Relaxed structures from a DFT study of the ligand transfer F* + Ga(CH3)3 → CH3* + GaF(CH3)2, which hands CH3 to the added Al atom (originally bonded to 5 F) on α-AlF3(01-12) with one added AlF3 unit

They can include metastable forms and reference structures, such as a clean host or a free molecule. Learned potentials proposed many of the starting structures, and made any amorphous part.

A slab (Al49C3F147GaH9), relaxed in r2SCAN+rVV10 with the first 56 atoms held:
209
Lattice="13.872 0 0 0.5614 13.8607 0 0 0 30" pbc="T T F"
F 6.68 0.451 6
F 13.616 0.451 6.001
F 3.353 3.916 6
F 10.285 3.914 6.001
F 6.958 7.379 6.001
F 13.898 7.383 6
F 3.633 10.847 6
F 10.57 10.849 6
F 1.965 0.369 7.363
F 8.901 0.369 7.363
F 3.991 1.794 7.396
F 10.927 1.794 7.397
F 5.574 3.834 7.363
F 12.509 3.834 7.362
F 0.663 5.26 7.395
F 7.6 5.259 7.396
F 2.246 7.3 7.363
F 9.181 7.299 7.362
F 4.272 8.725 7.396
F 11.207 8.725 7.395
F 5.854 10.765 7.363
F 12.791 10.765 7.363
F 0.944 12.19 7.396
F 7.88 12.19 7.396
Al 0.153 0.141 7.579
Al 7.089 0.141 7.579
Al 3.762 3.606 7.579
Al 10.697 3.606 7.58
Al 0.434 7.072 7.579
Al 7.37 7.071 7.579
Al 4.042 10.536 7.579
Al 10.978 10.537 7.579
Al 3.605 0.18 7.966
Al 10.541 0.18 7.967
Al 0.277 3.646 7.966
Al 7.214 3.645 7.967
Al 3.886 7.111 7.966
Al 10.822 7.111 7.965
Al 0.559 10.576 7.966
Al 7.494 10.576 7.966
F 6.93 1.913 8.076
F 13.866 1.913 8.076
F 2.002 3.298 8.083
F 8.938 3.297 8.086
F 3.603 5.378 8.076
F 10.539 5.378 8.075
F 5.611 6.763 8.085
F 12.546 6.763 8.082
F 7.211 8.843 8.075
F 14.147 8.843 8.077
F 2.283 10.227 8.084
F 9.219 10.228 8.083
F 3.883 12.308 8.076
F 10.819 12.308 8.077
F 5.891 13.693 8.084
F 12.827 13.693 8.084
F 11.037 3.35 9.422
F 0.816 6.836 9.401
F 7.737 6.805 9.426
F 4.423 10.248 9.41
F 8.041 13.739 9.425
F 4.09 3.348 9.458
F 11.328 10.302 9.482
F 1.086 13.782 9.459
F 3.287 0.626 9.601
F 10.252 0.584 9.627
F 13.882 4.013 9.611
F 6.947 4.063 9.625
F 3.559 7.53 9.612
F 10.494 7.533 9.61
F 7.203 10.999 9.621
F 14.115 10.964 9.616
F 5.471 0.599 10.842
F 4.562 12.391 10.824
F 12.411 0.612 10.931
F 7.645 2.014 10.912
F 4.26 5.466 10.882
F 11.197 5.485 10.879
F 5.717 7.519 10.872
F 12.655 7.58 10.88
F 0.966 8.929 10.94
F 7.865 8.943 10.9
F 2.411 10.972 10.859
F 9.068 4.095 10.984
F 9.348 11.006 10.98
F 11.505 12.409 10.967
Al 7.221 0.277 11.144
F 0.684 2.02 11.105
F 2.12 4.052 11.075
Al 0.53 7.214 11.118
Al 7.467 7.201 11.144
Al 4.157 10.657 11.119
Al 0.281 0.249 11.218
Al 3.902 3.724 11.21
Al 10.808 3.743 11.15
Al 3.759 0.26 11.297
Al 0.367 3.775 11.345
Al 4.003 7.192 11.341
Al 10.938 7.218 11.342
Al 0.696 10.659 11.348
Al 11.104 10.673 11.265
Al 10.688 0.284 11.373
Al 7.353 3.739 11.385
F 13.943 5.542 11.434
Al 7.628 10.678 11.364
F 12.506 3.373 11.512
F 3.51 2.007 11.644
F 10.397 2.052 11.612
F 5.629 3.356 11.562
F 7.071 5.502 11.625
F 2.245 6.859 11.595
F 9.18 6.879 11.609
F 3.763 8.961 11.611
F 10.677 8.959 11.633
F 12.841 10.306 11.636
F 5.863 10.351 11.601
F 7.365 12.446 11.618
F 14.318 12.392 11.581
F 2.586 13.769 11.588
F 9.488 13.813 11.629
F 6.873 0.745 12.888
F 3.831 4.191 12.945
F 10.683 4.197 12.937
F 14.095 7.503 12.915
F 7.13 7.646 12.887
F 3.839 11.136 12.863
F 13.888 0.471 12.98
F 10.892 11.067 13.018
F 4.782 13.749 12.988
F 11.092 0.083 13.082
F 7.677 3.492 13.135
F 0.386 3.93 13.107
F 4.386 6.927 13.06
F 11.31 6.898 13.051
F 1.148 10.414 13.078
F 7.94 10.396 13.085
F 2.191 0.644 14.244
F 4.319 2.047 14.307
F 2.33 7.503 14.341
F 11.468 9.021 14.326
F 9.043 0.702 14.397
F 11.247 2.183 14.428
F 9.26 7.589 14.405
F 4.512 9.044 14.391
F 5.972 11.033 14.436
F 13.039 11.078 14.433
F 8.128 12.554 14.44
Al 7.317 0.423 14.528
F 2.216 3.409 14.49
F 7.824 5.607 14.505
Al 7.52 7.342 14.541
Al 4.252 10.781 14.5
Al 10.912 3.891 14.626
Al 0.608 7.31 14.586
Al 3.914 0.341 14.717
Al 0.432 0.405 14.726
F 13.916 2.136 14.671
Al 3.969 3.789 14.699
F 5.713 4.068 14.667
F 1.309 12.51 14.655
Al 11.239 10.77 14.832
Al 10.826 0.418 14.898
Al 0.525 3.808 14.893
Al 4.094 7.28 14.878
Al 11.022 7.364 14.857
Al 0.86 10.775 14.877
Al 7.75 10.783 14.917
Al 7.478 3.849 15.011
F 0.891 5.586 15.011
F 9.479 10.445 15.044
F 10.99 12.547 15.04
F 5.657 0.079 15.122
F 9.284 3.525 15.115
F 12.626 4.146 15.13
F 3.725 5.509 15.104
F 10.684 5.568 15.093
F 5.884 6.995 15.116
F 12.832 7.021 15.096
F 0.518 8.977 15.128
F 2.649 10.446 15.13
F 4.112 12.46 15.111
F 12.615 0.073 15.175
F 7.163 2.037 15.203
F 7.37 8.976 15.157
F 1.059 0.827 16.409
F 3.49 0.839 16.381
F 3.584 3.265 16.417
F 3.723 7.742 16.442
F 10.525 0.865 16.484
F 10.78 7.717 16.476
F 7.427 11.204 16.501
F 1.03 3.377 16.576
F 7.341 4.237 16.624
H 12.379 9.624 16.58
F 0.68 11.016 16.599
C 11.745 10.488 16.784
Al 2.292 2.081 16.972
H 12.195 11.464 16.959
H 10.917 10.248 17.442
H 13.438 7.75 17.662
H 1.262 8.328 17.736
C 14.145 8.387 18.198
Ga 13.536 10.238 18.204
F 2.316 2.021 18.601
H 13.412 12.668 18.885
H 0.362 8.005 19.215
C 13.517 11.73 19.432
H 0.566 11.763 20.015
H 12.677 11.639 20.123

A slab (Al49C3F147GaH9), relaxed in r2SCAN+rVV10 with the first 56 atoms held:
209
Lattice="13.872 0 0 0.5614 13.8607 0 0 0 30" pbc="T T F"
F 6.68 0.451 6
F 13.616 0.451 6.001
F 3.353 3.916 6
F 10.285 3.914 6.001
F 6.958 7.379 6.001
F 13.898 7.383 6
F 3.633 10.847 6
F 10.57 10.849 6
F 1.965 0.369 7.363
F 8.901 0.369 7.363
F 3.991 1.794 7.396
F 10.927 1.794 7.397
F 5.574 3.834 7.363
F 12.509 3.834 7.362
F 0.663 5.26 7.395
F 7.6 5.259 7.396
F 2.246 7.3 7.363
F 9.181 7.299 7.362
F 4.272 8.725 7.396
F 11.207 8.725 7.395
F 5.854 10.765 7.363
F 12.791 10.765 7.363
F 0.944 12.19 7.396
F 7.88 12.19 7.396
Al 0.153 0.141 7.579
Al 7.089 0.141 7.579
Al 3.762 3.606 7.579
Al 10.697 3.606 7.58
Al 0.434 7.072 7.579
Al 7.37 7.071 7.579
Al 4.042 10.536 7.579
Al 10.978 10.537 7.579
Al 3.605 0.18 7.966
Al 10.541 0.18 7.967
Al 0.277 3.646 7.966
Al 7.214 3.645 7.967
Al 3.886 7.111 7.966
Al 10.822 7.111 7.965
Al 0.559 10.576 7.966
Al 7.494 10.576 7.966
F 6.93 1.913 8.076
F 13.866 1.913 8.076
F 2.002 3.298 8.083
F 8.938 3.297 8.086
F 3.603 5.378 8.076
F 10.539 5.378 8.075
F 5.611 6.763 8.085
F 12.546 6.763 8.082
F 7.211 8.843 8.075
F 14.147 8.843 8.077
F 2.283 10.227 8.084
F 9.219 10.228 8.083
F 3.883 12.308 8.076
F 10.819 12.308 8.077
F 5.891 13.693 8.084
F 12.827 13.693 8.084
F 11.037 3.355 9.427
F 0.812 6.843 9.404
F 7.748 6.796 9.421
F 11.352 10.275 9.423
F 8.045 13.735 9.422
F 4.092 3.339 9.45
F 4.386 10.273 9.47
F 1.079 13.788 9.461
F 3.29 0.605 9.605
F 10.247 0.61 9.622
F 13.878 4.017 9.61
F 6.948 4.064 9.624
F 3.551 7.528 9.607
F 10.498 7.54 9.611
F 7.19 10.998 9.616
F 14.148 10.957 9.627
F 5.475 0.587 10.837
F 12.403 0.626 10.937
F 7.648 2.01 10.909
F 4.26 5.453 10.856
F 11.197 5.496 10.893
F 5.723 7.501 10.854
F 12.655 7.593 10.895
F 7.89 8.933 10.882
F 9.348 11.009 10.877
F 4.563 12.375 10.894
F 11.501 12.423 10.888
F 9.07 4.093 10.981
F 0.95 8.934 10.967
F 2.412 10.968 11.001
Al 7.219 0.27 11.141
F 0.679 2.027 11.097
F 2.118 4.055 11.073
Al 0.535 7.216 11.124
Al 7.471 7.199 11.131
Al 11.093 10.685 11.139
Al 0.279 0.255 11.223
Al 3.901 3.716 11.201
Al 10.808 3.747 11.155
Al 3.757 0.247 11.305
Al 0.366 3.779 11.346
Al 4.005 7.177 11.32
Al 10.939 7.233 11.342
Al 4.17 10.645 11.252
Al 10.687 0.292 11.365
Al 7.355 3.734 11.381
F 13.936 5.545 11.431
Al 0.684 10.668 11.386
Al 7.638 10.668 11.352
F 12.503 3.38 11.518
F 3.509 2.005 11.628
F 10.399 2.054 11.633
F 5.632 3.355 11.561
F 7.082 5.499 11.626
F 2.247 6.847 11.592
F 9.186 6.885 11.613
F 3.774 8.92 11.635
F 10.67 8.991 11.614
F 5.909 10.309 11.613
F 12.793 10.333 11.601
F 7.388 12.434 11.624
F 14.285 12.408 11.577
F 2.577 13.776 11.593
F 9.494 13.807 11.621
F 6.889 0.742 12.886
F 3.83 4.183 12.936
F 10.677 4.216 12.941
F 14.12 7.485 12.932
F 7.125 7.655 12.87
F 10.816 11.162 12.887
F 13.872 0.498 12.976
F 4.385 6.843 13.031
F 3.96 11.034 13.006
F 4.798 13.789 12.984
F 11.069 0.023 13.087
F 7.691 3.487 13.132
F 0.378 3.937 13.11
F 11.323 6.964 13.059
F 0.948 10.417 13.124
F 8.078 10.39 13.064
F 2.179 0.684 14.239
F 4.329 2.049 14.306
F 9.28 7.609 14.347
F 6.069 11.041 14.341
F 9.055 0.674 14.396
F 11.23 2.184 14.399
F 4.511 8.93 14.362
F 11.461 9.099 14.388
F 8.175 12.555 14.441
Al 7.319 0.424 14.53
F 2.214 3.425 14.487
F 7.86 5.609 14.478
Al 7.547 7.339 14.511
F 2.341 7.482 14.453
Al 11.181 10.843 14.545
Al 10.91 3.897 14.628
F 5.722 4.068 14.643
Al 0.591 7.314 14.61
F 12.92 11.048 14.601
F 1.248 12.519 14.617
Al 3.904 0.339 14.708
Al 0.432 0.402 14.727
F 13.905 2.139 14.681
Al 3.973 3.774 14.686
Al 4.128 7.244 14.803
Al 4.337 10.726 14.817
Al 10.832 0.427 14.91
Al 0.52 3.805 14.896
Al 11.017 7.376 14.871
Al 7.762 10.797 14.886
Al 7.483 3.855 14.998
F 0.866 5.587 15.031
F 2.568 10.391 14.986
Al 0.837 10.778 14.986
F 5.672 0.084 15.122
F 9.287 3.534 15.134
F 12.613 4.144 15.138
F 3.745 5.498 15.097
F 10.675 5.582 15.092
F 5.918 6.968 15.098
F 12.799 7.02 15.098
F 7.417 8.973 15.138
F 9.562 10.48 15.106
F 4.082 12.523 15.067
F 11.021 12.494 15.14
F 12.596 0.097 15.168
F 7.187 2.043 15.204
F 0.476 8.941 15.181
F 1.064 0.836 16.41
F 3.502 0.863 16.379
F 3.589 3.282 16.411
F 10.49 0.894 16.476
F 3.859 7.574 16.503
F 10.709 7.786 16.459
F 7.522 11.17 16.497
F 1.036 3.385 16.576
F 7.317 4.285 16.603
H 5.499 9.576 16.623
F 0.639 11.032 16.625
C 4.709 10.319 16.767
Al 2.296 2.08 16.968
H 3.712 9.979 17.053
H 5.068 11.124 17.402
H 6.432 6.616 17.748
H 7.204 8.228 17.715
C 6.464 7.603 18.216
Ga 4.699 8.41 18.17
F 2.343 2.062 18.598
H 2.284 8.891 18.753
H 6.787 7.467 19.248
C 3.162 8.596 19.327
H 2.957 7.657 19.841
H 3.35 9.363 20.08

A slab (Al49C3F147GaH9), relaxed in r2SCAN+rVV10 with the first 56 atoms held:
209
Lattice="13.872 0 0 0.5614 13.8607 0 0 0 30" pbc="T T F"
F 6.68 0.451 6
F 13.616 0.451 6.001
F 3.353 3.916 6
F 10.285 3.914 6.001
F 6.958 7.379 6.001
F 13.898 7.383 6
F 3.633 10.847 6
F 10.57 10.849 6
F 1.965 0.369 7.363
F 8.901 0.369 7.363
F 3.991 1.794 7.396
F 10.927 1.794 7.397
F 5.574 3.834 7.363
F 12.509 3.834 7.362
F 0.663 5.26 7.395
F 7.6 5.259 7.396
F 2.246 7.3 7.363
F 9.181 7.299 7.362
F 4.272 8.725 7.396
F 11.207 8.725 7.395
F 5.854 10.765 7.363
F 12.791 10.765 7.363
F 0.944 12.19 7.396
F 7.88 12.19 7.396
Al 0.153 0.141 7.579
Al 7.089 0.141 7.579
Al 3.762 3.606 7.579
Al 10.697 3.606 7.58
Al 0.434 7.072 7.579
Al 7.37 7.071 7.579
Al 4.042 10.536 7.579
Al 10.978 10.537 7.579
Al 3.605 0.18 7.966
Al 10.541 0.18 7.967
Al 0.277 3.646 7.966
Al 7.214 3.645 7.967
Al 3.886 7.111 7.966
Al 10.822 7.111 7.965
Al 0.559 10.576 7.966
Al 7.494 10.576 7.966
F 6.93 1.913 8.076
F 13.866 1.913 8.076
F 2.002 3.298 8.083
F 8.938 3.297 8.086
F 3.603 5.378 8.076
F 10.539 5.378 8.075
F 5.611 6.763 8.085
F 12.546 6.763 8.082
F 7.211 8.843 8.075
F 14.147 8.843 8.077
F 2.283 10.227 8.084
F 9.219 10.228 8.083
F 3.883 12.308 8.076
F 10.819 12.308 8.077
F 5.891 13.693 8.084
F 12.827 13.693 8.084
F 11.038 3.349 9.422
F 0.816 6.837 9.401
F 7.737 6.804 9.426
F 4.423 10.248 9.41
F 8.041 13.739 9.424
F 4.09 3.347 9.457
F 11.328 10.302 9.482
F 1.086 13.783 9.46
F 3.287 0.626 9.601
F 10.252 0.585 9.628
F 13.881 4.012 9.611
F 6.946 4.063 9.625
F 3.559 7.53 9.613
F 10.494 7.533 9.61
F 7.203 10.999 9.621
F 14.115 10.963 9.616
F 5.47 0.598 10.842
F 4.562 12.391 10.824
F 12.411 0.613 10.933
F 7.644 2.015 10.91
F 4.26 5.466 10.882
F 11.197 5.485 10.879
F 5.717 7.519 10.872
F 12.654 7.58 10.881
F 0.966 8.929 10.941
F 7.864 8.943 10.899
F 2.41 10.972 10.859
F 9.068 4.095 10.983
F 9.348 11.007 10.98
F 11.505 12.41 10.968
Al 7.22 0.277 11.143
F 0.683 2.019 11.107
Al 10.807 3.743 11.15
F 2.12 4.052 11.073
Al 0.53 7.213 11.118
Al 7.467 7.202 11.143
Al 4.156 10.657 11.119
Al 0.281 0.249 11.219
Al 3.902 3.724 11.208
Al 3.759 0.259 11.297
Al 0.367 3.775 11.345
Al 4.003 7.192 11.341
Al 10.937 7.219 11.341
Al 0.696 10.659 11.35
Al 11.104 10.673 11.266
Al 10.688 0.285 11.373
Al 7.353 3.739 11.384
F 13.944 5.541 11.434
Al 7.627 10.678 11.363
F 12.506 3.374 11.514
F 3.509 2.006 11.643
F 10.397 2.053 11.613
F 5.628 3.357 11.562
F 7.071 5.502 11.624
F 2.246 6.858 11.595
F 9.18 6.879 11.609
F 3.762 8.961 11.611
F 10.677 8.959 11.633
F 12.841 10.306 11.637
F 5.862 10.351 11.6
F 7.365 12.447 11.618
F 14.317 12.393 11.581
F 2.586 13.769 11.589
F 9.488 13.813 11.629
F 6.872 0.747 12.887
F 3.827 4.19 12.945
F 10.683 4.199 12.937
F 14.095 7.502 12.914
F 7.13 7.647 12.887
F 3.837 11.136 12.864
F 13.889 0.469 12.982
F 10.893 11.068 13.018
F 4.781 13.748 12.989
F 11.092 0.084 13.083
F 7.678 3.493 13.134
F 0.389 3.929 13.107
F 4.387 6.929 13.06
F 11.309 6.898 13.052
F 1.147 10.418 13.081
F 7.941 10.395 13.083
F 2.191 0.642 14.246
F 4.319 2.046 14.305
F 2.331 7.505 14.34
F 11.467 9.021 14.327
F 9.042 0.702 14.399
F 11.247 2.184 14.426
F 9.26 7.59 14.409
F 4.512 9.045 14.396
F 5.972 11.033 14.429
F 13.039 11.079 14.439
F 8.128 12.554 14.434
Al 7.317 0.423 14.527
F 2.216 3.406 14.492
F 7.824 5.608 14.503
Al 7.519 7.343 14.541
Al 4.251 10.781 14.501
Al 10.912 3.892 14.625
Al 0.608 7.309 14.585
Al 3.914 0.341 14.717
Al 0.432 0.406 14.73
F 13.916 2.136 14.672
Al 3.969 3.789 14.697
F 5.714 4.069 14.663
F 1.308 12.51 14.667
Al 11.237 10.771 14.833
Al 10.825 0.42 14.899
Al 0.526 3.809 14.891
Al 4.093 7.279 14.878
Al 11.022 7.364 14.857
Al 0.858 10.774 14.883
Al 7.748 10.785 14.913
Al 7.477 3.849 15.009
F 0.893 5.586 15.01
F 9.477 10.446 15.044
F 10.99 12.548 15.043
F 5.657 0.078 15.122
F 9.283 3.525 15.113
F 12.627 4.147 15.128
F 3.724 5.508 15.101
F 10.683 5.568 15.094
F 5.884 6.995 15.117
F 12.832 7.02 15.093
F 0.517 8.976 15.126
F 2.648 10.447 15.133
F 4.113 12.459 15.113
F 12.615 0.075 15.177
F 7.161 2.037 15.201
F 7.369 8.977 15.157
F 1.06 0.83 16.412
F 3.491 0.842 16.381
F 3.587 3.269 16.416
F 3.721 7.737 16.444
F 10.524 0.872 16.483
F 10.787 7.717 16.477
F 7.426 11.206 16.497
F 1.031 3.379 16.577
F 7.339 4.238 16.621
H 12.368 9.617 16.58
F 0.675 11.006 16.607
C 11.739 10.485 16.784
Al 2.295 2.086 16.971
H 12.195 11.457 16.967
H 10.909 10.246 17.441
H 13.424 7.728 17.641
H 1.251 8.301 17.715
C 14.134 8.358 18.18
Ga 13.527 10.209 18.201
F 2.325 2.03 18.601
H 13.378 12.623 18.938
H 0.353 7.969 19.194
C 13.503 11.675 19.46
H 0.558 11.704 20.034
H 12.674 11.554 20.158

A slab (Al49CF146H3), relaxed in r2SCAN+rVV10 with the first 56 atoms held:
199
Lattice="13.872 0 0 0.5614 13.8607 0 0 0 30" pbc="T T F"
F 6.68 0.451 6
F 13.616 0.451 6.001
F 3.353 3.916 6
F 10.285 3.914 6.001
F 6.958 7.379 6.001
F 13.898 7.383 6
F 3.633 10.847 6
F 10.57 10.849 6
F 1.965 0.369 7.363
F 8.901 0.369 7.363
F 3.991 1.794 7.396
F 10.927 1.794 7.397
F 5.574 3.834 7.363
F 12.509 3.834 7.362
F 0.663 5.26 7.395
F 7.6 5.259 7.396
F 2.246 7.3 7.363
F 9.181 7.299 7.362
F 4.272 8.725 7.396
F 11.207 8.725 7.395
F 5.854 10.765 7.363
F 12.791 10.765 7.363
F 0.944 12.19 7.396
F 7.88 12.19 7.396
Al 0.153 0.141 7.579
Al 7.089 0.141 7.579
Al 3.762 3.606 7.579
Al 10.697 3.606 7.58
Al 0.434 7.072 7.579
Al 7.37 7.071 7.579
Al 4.042 10.536 7.579
Al 10.978 10.537 7.579
Al 3.605 0.18 7.966
Al 10.541 0.18 7.967
Al 0.277 3.646 7.966
Al 7.214 3.645 7.967
Al 3.886 7.111 7.966
Al 10.822 7.111 7.965
Al 0.559 10.576 7.966
Al 7.494 10.576 7.966
F 6.93 1.913 8.076
F 13.866 1.913 8.076
F 2.002 3.298 8.083
F 8.938 3.297 8.086
F 3.603 5.378 8.076
F 10.539 5.378 8.075
F 5.611 6.763 8.085
F 12.546 6.763 8.082
F 7.211 8.843 8.075
F 14.147 8.843 8.077
F 2.283 10.227 8.084
F 9.219 10.228 8.083
F 3.883 12.308 8.076
F 10.819 12.308 8.077
F 5.891 13.693 8.084
F 12.827 13.693 8.084
F 11.034 3.353 9.426
F 0.812 6.846 9.406
F 7.741 6.805 9.427
F 4.417 10.25 9.418
F 11.349 10.275 9.431
F 8.043 13.734 9.424
F 4.088 3.347 9.458
F 1.081 13.785 9.462
F 3.294 0.618 9.604
F 10.253 0.602 9.625
F 13.892 4.011 9.613
F 6.956 4.063 9.625
F 3.562 7.528 9.613
F 10.497 7.538 9.612
F 14.118 10.949 9.625
F 7.182 10.993 9.619
F 5.478 0.588 10.847
F 4.564 12.383 10.831
F 12.409 0.614 10.943
F 7.656 2.008 10.911
F 4.264 5.462 10.879
F 11.199 5.493 10.895
F 5.721 7.515 10.871
F 12.652 7.59 10.886
F 7.867 8.941 10.902
F 2.403 10.965 10.891
F 9.338 10.999 10.895
F 11.502 12.414 10.894
F 9.075 4.091 10.989
F 0.947 8.934 10.969
Al 7.225 0.273 11.143
F 0.688 2.02 11.104
F 2.124 4.052 11.092
Al 0.53 7.212 11.129
Al 7.467 7.197 11.146
Al 4.155 10.653 11.133
Al 0.285 0.252 11.226
Al 3.907 3.72 11.215
Al 10.813 3.742 11.158
Al 11.093 10.68 11.15
Al 3.762 0.253 11.305
Al 4.006 7.185 11.344
Al 10.94 7.227 11.345
Al 10.692 0.285 11.37
Al 7.359 3.733 11.387
Al 0.371 3.775 11.354
F 13.939 5.541 11.429
Al 0.688 10.663 11.381
Al 7.625 10.672 11.359
F 12.508 3.368 11.505
F 3.515 2.001 11.642
F 10.403 2.046 11.633
F 5.638 3.345 11.551
F 7.08 5.498 11.627
F 2.246 6.859 11.594
F 9.186 6.888 11.612
F 3.768 8.955 11.612
F 10.675 8.987 11.617
F 5.871 10.346 11.618
F 12.802 10.336 11.634
F 7.381 12.436 11.621
F 14.303 12.398 11.578
F 2.587 13.762 11.587
F 9.497 13.798 11.62
F 6.897 0.733 12.889
F 3.861 4.184 12.945
F 10.697 4.205 12.941
F 14.091 7.487 12.925
F 7.136 7.648 12.887
F 3.844 11.125 12.876
F 10.792 11.155 12.894
F 13.888 0.479 12.979
F 4.792 13.74 12.99
F 11.072 0.006 13.09
F 7.687 3.486 13.133
F 0.363 3.935 13.115
F 4.395 6.921 13.057
F 11.319 6.966 13.064
F 1.064 10.423 13.119
F 8.002 10.396 13.087
F 2.199 0.625 14.237
F 4.326 2.034 14.297
F 2.334 7.481 14.343
F 9.062 0.623 14.41
F 11.238 2.165 14.39
F 9.274 7.59 14.372
F 4.504 9.034 14.391
F 11.446 9.095 14.408
F 5.981 10.996 14.44
F 8.136 12.527 14.427
Al 7.324 0.404 14.534
F 2.22 3.431 14.465
F 7.839 5.601 14.509
Al 7.534 7.334 14.54
Al 4.241 10.769 14.52
Al 11.186 10.835 14.547
F 12.935 11.03 14.498
Al 10.924 3.881 14.63
Al 0.608 7.312 14.603
F 1.276 12.5 14.605
Al 3.914 0.336 14.726
Al 0.447 0.392 14.739
F 13.928 2.126 14.669
Al 3.973 3.774 14.706
F 5.727 4.046 14.67
Al 10.848 0.414 14.916
Al 0.536 3.795 14.905
Al 4.097 7.27 14.881
Al 11.019 7.362 14.887
Al 7.754 10.777 14.927
Al 7.486 3.839 15.015
F 0.866 5.587 15.024
Al 0.83 10.778 14.988
F 5.672 0.067 15.119
F 9.296 3.52 15.114
F 12.622 4.121 15.147
F 3.748 5.499 15.097
F 10.693 5.569 15.09
F 5.902 7.006 15.111
F 12.813 7.045 15.102
F 2.641 10.451 15.146
F 9.554 10.496 15.116
F 4.132 12.449 15.113
F 12.61 0.077 15.162
F 7.199 2.019 15.199
F 0.524 8.959 15.152
F 7.426 8.979 15.158
F 11.055 12.475 15.162
F 1.067 0.807 16.405
F 3.509 0.822 16.383
F 3.594 3.254 16.404
F 3.751 7.722 16.447
F 10.509 0.894 16.477
F 10.719 7.767 16.474
F 7.454 11.208 16.506
F 1.038 3.373 16.573
F 7.353 4.222 16.627
F 0.534 11.067 16.598
Al 2.306 2.056 17.067
C 2.376 2.005 18.976
H 3.361 2.308 19.34
H 2.184 1.001 19.36
H 1.644 2.672 19.435
